Simulation summary

| crystal | method | remark | reaction energy at infinite separation of the adsorbed species [eV] |
|---|---|---|---|
| the reaction W(CH3)6* → W(CH2)(CH3)5* + H* on Si-terminated tetragonal WSi2(112) | rev-vdW-DF2 | this method puts whole depositions too far uphill | -1.09 |